Simulation summary

AlAg<sub>4</sub>Sc<sub>5</sub>(110) slab [P4/mmm], 9.6 Å thin film by PBEsol => N(E) within ~0.2 eV of E<sub>F</sub> 1.025 states/eV per atom
ScHfRuCo [F-43m] by PBEsol => compression modulus 172 GPa
Ga<sub>2</sub>ZnMn<sub>5</sub>(100) slab [I4/mmm], 9.4 Å thin film by HSE12 => N(E) within ~0.2 eV of E<sub>F</sub> 0.315 states/eV per atom, spin polarisation in the vicinity of the Fermi level -9.95 %, maximum site-projected spin moment 4.099 μB
ReMo<sub>3</sub>S<sub>4</sub>Se<sub>4</sub> [Pmm2], neutral Se vacancy defect (next to 1 Mo and 2 Re), 24 atoms per supercell by r²SCAN+D3(BJ) (remark: doubtful: the average over energy may be far from the value at the Fermi level itself, and can even change the other way) => N(E) within ~0.4 eV of E<sub>F</sub> 0.153 states/eV per atom
Pt<sub>6</sub>Rh<sub>2</sub>Ru(010) slab [C2/m], 5.8 Å thin film by HSE06 => E<sub>vac</sub> − E<sub>F</sub> 5.50 eV
RhMgSr<sub>2</sub>O<sub>6</sub>(100) slab [I4/m], 11.0 Å thin film by HSE06 (remark: not the ground state; doubtful) => theoretical bandgap energy 0.60 eV
Bi<sub>2</sub>NiF<sub>8</sub>, Sn-on-Bi substitution in a sheet, 1 in every 6 substituted by LDA+U (remark: not the ground state; doubtful) => E<sub>vac</sub> − E<sub>CBM</sub> 6.39 eV
Ir<sub>2</sub>CaBa<sub>3</sub>O<sub>9</sub> [P-3m1], neutral Ba vacancy defect (site 2 of 2), 30 atoms per supercell by HSE06 (remark: doubtful) => net magnetic moment of the simulation cell (spin only) 4 μB, maximum site-projected spin moment 1.473 μB
Al<sub>3</sub>Cr(0001) slab [P6<sub>3</sub>/mmc], 6.8 Å thin film by LDA => N(E) within ~0.2 eV of E<sub>F</sub> 0.612 states/eV per atom, spin polarisation in the vicinity of the Fermi level 39.74 %, maximum site-projected spin moment 1.785 μB, MAE (positive for easy axis) 0.023 meV atom⁻¹, magnetocrystalline anisotropy constant times film thickness, K·t (positive for an easy axis) 0.175 mJ/m², orbital magnetic moment of the most magnetic element -0.002 μB
GaCuAu<sub>2</sub>Sc<sub>4</sub> [R-3m], Zn-on-Ga substitution, 1 in every 4 substituted by r²SCAN+D3(BJ)-ATM+SOC => N(E) within ~0.4 eV of E<sub>F</sub> 0.658 states/eV per atom
AlIn<sub>2</sub>Zr(100) slab [I4/mmm], 6.2 Å thin film by HISS (remark: doubtful: it includes the strain energy of another functional's geometry) => specific surface energy 1.48 J/m^2
PbScIO<sub>6</sub>(11-20) slab [P312], 8.1 Å thin film by mBEEF => ionization energy 7.62 eV